DFT results

formula & symmetry & system & functional & remark & result \\
\hline
gas-phase dissociative ionization e⁻ + MoCl4(thf)2 → MoCl4(thf)⁺ + THF + 2 e⁻ & - & thf: tetrahydrofuran & ωB97M-V//ωB97X-D3(BJ) & not checked against measurements; far from the other functionals & E$_{th}$ (thermochemical, 0 K) 9.00 eV \\
cyclo[C(CHCH)CHCHCHCH] adsorbed on Al-terminated Ni2Al3(10-11) & - & - & rev-vdW-DF2 & - & d$_{min}$(C–Al), adsorbate C to surface Al 1.99 angstrom; maximum C-C bond length within the adsorbate 1.52 angstrom \\
beta-Ga$_{2}$O$_{3}$ & - & (Cl$_{\mathrm{O}}$ + Fe$_{\mathrm{Ga}}$) complex, charge +1, spin 5/2, on the O site with 3 Ga at a mean 1.91 Å and the Ga site with 6 O at a mean 2.00 Å, about C1 symmetry, nucleus: Ga with 4 O at 1.83 to 1.86 Å, 3.38 Å from the atom with the most spin & DD-PBE0 on HSE06 geometries & the isotropic part lacks core polarization & isotropic hyperfine parameter a(⁶⁹Ga) 6.21 MHz; dipolar hyperfine coupling T(⁶⁹Ga) (A∥ = A$_{iso}$ + 2T) 0.83 MHz \\
amorphous In-Zn oxide (In:Zn = 1:3) & - & Zn atom (neighbours O at 1.92, 1.93, 1.98 and 2.08 Å; nearest metal In at 2.90 Å; 2.21 Å from the defect) at an O vacancy (charge +2; the missing O was bonded to 1 In and 2 Zn; nearest metals Zn at 2.2 Å, In at 2.2 Å, Zn at 2.2 Å, Zn at 2.5 Å and Zn at 2.8 Å) & HSE06 on r2SCAN geometries & such values missed their lab check; a learned potential made the glass & nuclear quadrupole coupling constant C_Q of ⁶⁷Zn 25.2 MHz; η (EFG) 0.36 \\
amorphous In-Zn-O with In:Zn = 5:1 & - & In atom (neighbours O at 2.12, 2.18, 2.19, 2.26, 2.31 and 2.46 Å; nearest metal In at 3.40 Å; 4.68 Å from the defect) at an O vacancy with one H 2.6 Å away (charge 0; as H on metal; the missing O was bonded to 3 In; the metals nearest to the vacant site are In at 2.0 Å, In at 2.1 Å, In at 2.3 Å, Zn at 3.3 Å and Zn at 3.3 Å) & r2SCAN & a learned potential made the glass; it may ionize in a larger cell; this form is never the stable one in HSE06 & s contribution to the local spin moment in the PAW sphere 0.003 electrons; p-electron spin moment of the atom within its PAW sphere 0.001 electrons; d-orbital spin population in the atom's PAW sphere 0.000 electrons \\
the reaction WO2Cl2* → WO2Cl* + Cl* on Si-terminated tetragonal WSi2(112) precovered with 4.8 CH3 per nm² & - & 1.24 nm² cell & harmonic transition-state theory on optB88-vdW//rev-vdW-DF2 & the same calculation in rev-vdW-DF2 missed its lab check on clean surfaces' barriers; the surface itself rearranges; the layer rearranges into a higher form than its reference, and a lower one may exist; the barrier may be far too high, as the path may not begin at the reactant's lowest pose; the saddle has no imaginary mode on a rigid slab; may be too fast, as any rise to the separated fragments isn't counted & lg(k$_{fwd}$/s⁻¹) at 200 °C 1.7; lg(k$_{fwd}$/s⁻¹) at 300 °C 3.6; lg(k$_{fwd}$/s⁻¹) at 400 °C 5.0 \\
monoclinic HfO$_{2}$ & - & (In$_{\mathrm{Hf}}$ + H$_{\mathrm{i}}$) complex, charge -1, spin 1/2, about C1 symmetry, nucleus: O with 4 Hf at 2.12 to 2.28 Å, 2.14 Å from the atom with the most spin & HSE06 & this charge is never the stable one; the sign means little, as η is near 1 & electric quadrupole interaction constant eQV_zz/h of O-17 -0.36 MHz; quadrupole asymmetry parameter 0.90 \\
hexagonal La$_{2}$O$_{3}$ & P$\bar{3}$m1 & Cu$_{\mathrm{La}}$, total magnetic moment 1 μB for q = -1 and 0 μB for q = -2 & DD-r2SCAN & it has rearranged away from the named sites & offset ΔQ of the potential energy curve minima for charge states -1 and -2 7.52 amu^½ Å; maximum atomic displacement between charge states -1 and -2 1.12 angstrom \\